gas-phase ligand-exchange intermediate (reactants SnCl2 + Ga(CH3)3, products Sn(CH3)Cl + Ga(CH3)2Cl), S = 0, new bonds formed and old bonds not yet broken
functional: ωB97X-D3(BJ)
entropy relative to the separated reactants at 298 K and 1 bar: -170.3 J/(mol K)
sum of Hirshfeld charges on the atoms of the first reactant: 0.00 e

α-cristobalite SiO2(101) surface with 4.9 single silanol groups per nm², band of the rock of CH2 bonded to C and N (mixed with the rock of CH3 bonded to C; the higher in wavenumber of 2 such; one mode per cell) at the reacting site after the step O-SiMe3* + SiH2(NEt2)2 → O-SiH2(NEt2)* + SiMe3(NEt2) (earlier: SiMe3(NMe2) binds at O-H and loses NMe2 as HNMe2), 1.6 nm² per periodic cell
functional: r²SCAN+rVV10
remark: not checked against measurements; the product may have lower forms
infrared intensity I_⊥ (per cell, field perpendicular to the surface plane): 6.1 km/mol

lone Ni adatom at a step of W(110) whose edge runs along a close-packed row
functional: RPBE
remark: the same calculation in r2SCAN+rVV10 missed its lab check on metal adatoms
adatom adsorption energy at the lower step edge, referenced to the isolated atom (negative if bound): -4.637 eV

amorphous In-Ga-Zn oxide (In:Ga:Zn = 3:1:1), O atom (neighbours Ga at 2.09 Å (which has 5 O), In at 2.18 Å (5 O), In at 2.18 Å (6 O), Zn at 2.29 Å (4 O), In at 2.29 Å (6 O)), defect-free, quenched sample 7
functional: LAK ΔSCF on r²SCAN geometries
remark: not checked against measurements; a learned potential made the glass
O 1s core-level shift (CLS) from the mean O binding energy in the pristine film: -0.09 eV

NH2- and NH-covered beta-phase Si3N4(0001) (6.0 and 6.0 per nm², respectively), C atom (in a molecule with no bond to the surface; bonded to 4 C) of intact adsorbed dicobalt hexacarbonyl tert-butylacetylene, surface coverage 0.67 nm⁻²
functional: r²SCAN ΔSCF on r²SCAN+rVV10 geometries
remark: not checked against measurements
core-level C 1s binding-energy shift (relative to C bonded to 4 C in gaseous CCTBA): -0.91 eV
initial-state part of the C 1s shift (relative to C bonded to 4 C in gaseous CCTBA): -0.22 eV
final-state (screening) part of the C 1s shift (relative to C bonded to 4 C in gaseous CCTBA): -0.69 eV

Al(N(CH3)2)3Cl* → Al(N(CH3)2)2Cl* + N(CH3)2* on the Al-terminated Ni2Al3(10-11) surface
functional: rev-vdW-DF2
remark: this method missed its lab check
reaction barrier measured from the adsorbed reactant: 0.57 eV

3-atom Ta nanocluster on bare Si-Co-Si-terminated CoSi2(111)
functional: r²SCAN+rVV10
remark: this method missed its lab check; reactions weren't searched for, so a lower one may exist
ΔE (surface-bond-breaking vs lowest-energy intact configuration): -1.35 eV

wurtzite GaN with Li on 4.17% of the cation sites and Ta on 4.17% of the cation sites, stress-free, one quasi-random Ga44Li2Ta2N48 cell
functional: DFT-PBEsol
remark: not checked against measurements
longitudinal bulk acoustic wave velocity along the c axis, open circuit: 7.46 km s⁻¹

single Ga atom on freestanding monolayer 1H-MoTe2 with a V_Mo defect, adatom at its adsorption site, supercell with 62 sheet atoms
functional: r²SCAN+rVV10
E_HOMO vs. vacuum level on the side with the atom: -4.61 eV
absolute LUMO level on the vacuum scale, atom side: -4.32 eV

clean Cu(100), C atom (in CH3In; bonded to 3 H and In) of reacted InMe3 (split into CH3In (on Cu) and 2 × CH3 (on Cu)), surface coverage 0.99 nm⁻²
functional: PBEsol ΔSCF on r²SCAN+rVV10 geometries
remark: not checked against measurements; other products may be lower; a charge-transfer final state, so the main line may lie higher
chemical shift ΔE_b of the C 1s core level, vacuum-referenced by adding the adsorbate-free surface's work function, relative to C bound to 3 H and In in an isolated In(CH3)3 molecule: -0.85 eV

periclase (magnesium monoxide), N_O–N_O complex, charge -1, spin 1/2, about D2h symmetry, nucleus: O with 6 Mg at 2.07 to 2.11 Å, 3.02 Å from the atom with the most spin, mean of 4 alike
functional: DFT-HSE06
smallest-magnitude principal value of the ¹⁷O hyperfine tensor: 0.90 MHz
¹⁷O principal hyperfine coupling constant (middle by magnitude): 1.14 MHz
principal component of A(¹⁷O) with the largest absolute value: 1.21 MHz
core-polarization contribution to the ¹⁷O isotropic hyperfine coupling constant: -0.10 MHz

2H-stacked WSe2 (P63/mmc) in which chlorine substitutes for 2.08% of the selenium atoms (impurity density 6.7×10²⁰ cm⁻³), layered bulk, periodic dopants (q = 0), undoped r2SCAN+rVV10 cell, w/o SOC
functional: TASK on r²SCAN+rVV10 geometries
remark: not checked against measurements
energy change from undoped to doped crystal for the lowest majority-spin sublevel of the conduction band minimum: -0.188 eV
lowest majority-spin CBM sublevel spectral weight: 26 %
doping-induced shift of the second-lowest sublevel of the split conduction band edge (majority spin): -0.018 eV
percentage spectral weight of the second-lowest split CBM level, majority-spin channel: 69 %

amorphous WO3, reaction W-O + HF → W-F + H-O of one molecule with one W-O bond, at one 1.94 Å bond picked as typical, with the attacked W bonded to 6 O, and the leaving O to 2 W at an angle of 121° to the bond, in the product
functional: r²SCAN+rVV10
remark: a learned potential made the glass; its cells are open ones, with large voids; the attacked bond doesn't fully break
distance between the attacked W and the leaving O: 2.18 angstrom
W···F separation of the attacked centre and the guest molecule's F: 1.90 angstrom
F–H distance (F from the molecule, H the transferred atom): 2.13 angstrom
separation between the departing oxygen and the hydrogen being transferred: 0.98 angstrom

2H-aluminium nitride, Vac_N–Y_Al complex, charge 0, spin 1/2, about Cs symmetry, nucleus: Al with 3 N at 1.87 to 1.92 Å, 2.93 Å from the atom with the most spin
functional: r²SCAN on HSE06 geometries
remark: the isotropic part lacks core polarization
²⁷Al Fermi contact coupling A_iso: 294 MHz
²⁷Al dipolar hyperfine coupling b (A_∥ = a_iso + 2b): 24.8 MHz

Mg3CdTe4 (magnesium cadmium telluride) (space group P-43m), Pd_i, ordered phase of the alloy, optimal growth conditions for incorporation, Pd chemical potential -0.35 eV relative to its elemental reference
functional: r²SCAN+rVV10 with HSE06 band edges
remark: a lower state may be missing; not checked against measurements
defect formation energy of the +2 charge state for E_F at the valence band edge: 0.56 eV
defect formation energy of the +1 charge state for E_F at the valence band edge: 0.50 eV
defect formation energy of the 0 charge state for E_F at the valence band edge: 1.07 eV
defect formation energy of the -1 charge state for E_F at the valence band edge: 4.00 eV
defect formation energy of the -2 charge state for E_F at the valence band edge: 6.92 eV
formation energy for E_F in the middle of the band gap: 1.07 eV

Ga/V co-substituted Pca2₁ ZrO2 (Ga on 9.38% of cation sites, V on 9.38% of cation sites), cell and ions relaxed to zero stress, single Zr26Ga3V3O64 SQS cell
functional: DFT-PBEsol
mean static k value at fixed strain: 35.3
ε_11^S (static, a = long axis): 29.7
clamped static relative permittivity along b: 36.6
κ along the polar axis c (static, fixed strain): 39.7

monoclinic hafnium(IV) oxide (space group P21/c), W_Hf–Ca_Hf complex, net charge -2, spin quantum number 1, approx. C1 local symmetry
functional: DD-PBE0 on HSE06 geometries
net spin magnetization summed over all Ca sites: 0.00 electrons
net spin magnetization summed over all Hf sites: 0.08 electrons
net spin magnetization summed over all O sites: 0.44 electrons
net spin magnetization summed over all W sites: 1.48 electrons

zirconium(IV) carbide (space group Fm-3m), bismuth diffusion via vacancies, on the Zr sublattice, in a pair with one Zr vacancy
functional: optB86b-vdW on r²SCAN geometries
remark: the same calculation in r2SCAN missed its lab check; an upper bound; a lower path may be missing
extrinsic diffusion activation energy (fixed vacancy concentration): 2.72 eV

reaction Rh(EtCp)(chd)* → Rh(EtCp)* + chd* on Rh(211) precovered with 7.9 O per nm², 1.78 nm² cell, chd: 1,3-cyclohexadiene
functional: harmonic transition-state theory on RPBE//rev-vdW-DF2
remark: the layer rearranges into a higher form than its reference, and a lower one may exist; may be too fast, as any rise to the separated fragments isn't counted
log10 of the reactive sticking probability at 300 °C, assuming no blocking by the layer: -21.9

bare hexagonal La2O3(0001), ordered monolayer of the amine C12H27N (R-NH2 → RNH2*, R = dodecyl), 3.74 molecules per nm², 2 per cell
functional: optB88-vdW on rev-vdW-DF2 geometries
remark: this kind of calculation missed its lab check; such changes were mostly too negative
work function shift relative to the uncoated surface, from the vacuum potential step in the absence of band bending: -1.14 eV

ScBr3 + CH3CH2OH → Sc(CH3CH2O)Br2 + HBr (gas-phase protonolysis)
functional: ωB97X-D3(BJ)
molar reaction entropy Δ_rS at T = 298 K and p = 1 bar: -5.9 J/(mol K)
vibrational zero-point term in Δ_rH: -11.8 kJ/mol

pristine bixbyite Y2O3(111) surface, ligand transfer O* + Hhfac → O-H* + hfac*, which hands hfac to a top Y atom (originally bonded to 5 O), 1.94 nm² slab cell
functional: rev-vdW-DF2//r²SCAN+rVV10
remark: not checked against measurements
energy of reaction, separated reactants to product: -2.99 eV
reaction energy relative to the separated reactants, surface in its most stable configuration found: -3.17 eV

4H-SiC (space group P63mc), B on Si's site next to interstitial O, 4H polytype, charge -1, Cs symmetry
functional: RPBE at r²SCAN's lattice
B–O bond length at the defect: 1.443 angstrom
O–C bond length at the defect: 1.422 angstrom

O-doped GaSb (F-43m, 6.25% of Sb sites substituted, 1.1×10²¹ cm⁻³), neutral dopant array, unrelaxed cell (undoped r2SCAN+rVV10 lattice), site symmetry 3m, SOC off
functional: HSE06 on r²SCAN geometries
remark: not checked against measurements
calculated host E_g without dopants: 0.838 eV

reaction MoH2Cp2* → MoH2(Cp)* + (Cp)* on Mo(110) precovered with 10.3 CO per nm², slab cell with a surface area of 1.75 nm²
functional: rev-vdW-DF2
remark: this method missed its lab check on clean surfaces' barriers; an adsorbate's ring lies on the surface, and has nearly left its metal; an adsorbed state may be short-lived; the saddle has no imaginary mode on a rigid slab
reaction barrier measured from the adsorbed reactant: 0.57 eV

C (space group Fd-3m), Mg on C's site next to a vacancy of C, charge +1, spin 3/2, about C2h symmetry, nucleus: C with 3 C at 1.48 to 1.52 Å and 1 Mg at 2.10 Å, 2.79 Å from the atom with the most spin, mean of 4 alike
functional: r²SCAN on HSE06 geometries
remark: a state with opposed spins is lower; the ground state is unsure; in a test radical the isotropic part was over 25% off the all-electron value
A_iso(¹³C): 36.6 MHz
dipolar ¹³C hyperfine coupling constant T (A∥ = a_iso + 2T): 11.8 MHz

wurtzite gallium mononitride, Mn_Ga–Al_Ga complex, charge 0, spin 2, about Cs symmetry, nucleus: Ga with 4 N at 1.94 to 1.97 Å, 3.15 Å from the atom with the most spin, mean of 2 alike
functional: PBEsol on HSE06 geometries
remark: the isotropic part lacks core polarization
isotropic hf interaction constant a of ⁶⁹Ga: 14.6 MHz
Ga-69 dipolar hyperfine constant A_dip (A∥ = A_iso + 2A_dip): 0.84 MHz

adsorbate-free Si(100) with buckled Si-Si dimers in a p(2×2) arrangement, F atom (bonded to C; one of 6 alike) of intact adsorbed hexafluorobutadiene, surface coverage 0.85 nm⁻²
functional: PBEsol ΔSCF on r²SCAN+rVV10 geometries
remark: not checked against measurements
F 1s core-level shift vs. the mean of the 6 F atoms bonded to C in gas-phase C4F6: -3.26 eV

pristine m-ZrO2(-111), ordered monolayer of the phosphonic acid C6H6F9O3P (R-PO(OH)2 → RPO3H* + H*, R = 1H,1H,2H,2H-perfluorohexyl, H* on a surface anion)
functional: optB88-vdW on rev-vdW-DF2 geometries
remark: not checked against measurements; a small difference, which magnifies errors; at one density or more, protons moved, so the layer isn't quite the equation's product
energy change per molecule added on taking the packing density from 2.25 to 3.38 per nm² (negative if energy is released): -3.1 eV

α-Al2O3(0001) (hydroxylated, bridging OH: 15.3 nm⁻²), band of the O-H stretch of OH bonded to two Al (2 modes per cell) at the reacting site after the step O-H* + O-SiMe2(NMe2)* → (O)2SiMe2* + HNMe2 (earlier: SiMe2(NMe2)2 binds at O-H and loses NMe2 as HNMe2), 1.4 nm² per periodic cell
functional: rev-vdW-DF2
remark: such values missed their lab check in r2SCAN+rVV10; the product may have lower forms
harmonic freq. (intensity-weighted avg.): 3727 cm^-1

wurtzite GaN with Be on 16.7% of the cation sites and Hf on 16.7% of the cation sites, stress-free, one quasi-random Ga32Be8Hf8N48 cell
functional: DFT-PBEsol
remark: not checked against measurements
a-axis lattice constant: 3.202 angstrom
c-axis length: 5.078 angstrom

bare r-TiO2(110) (rutile phase), N atom (in C6H18HfN3; bonded to 2 C and Hf, and to Ti of the surface; one of 2 alike) of reacted Hf(NMe2)4 (split into C6H18HfN3 (on O and Ti) and C2H6N (on Ti)), surface coverage 0.87 nm⁻²
functional: PBEsol ΔSCF on r²SCAN+rVV10 geometries
remark: not checked against measurements; other products may be lower
N 1s core-electron binding energy shift (ΔCEBE) relative to N coordinated by 2 C and one Hf in the free TDMAH molecule: 0.88 eV